We ran rev-vdW-DF2 on CSn2Pb in Pmn21 (remark: doubtful: it includes the strain energy of another functional's geometry) and found that its formation energy referenced to the Pmmn phases of CPb3 and CSn3 is -24.69 meV atom⁻¹.
When CSnPb2 in Pmn21 is calculated with r²SCAN (remark: doubtful: the cell and its end members may not have kept one structure), the formation energy referenced to the Pmmn phases of CPb3 and CSn3 is 36.65 meV atom⁻¹.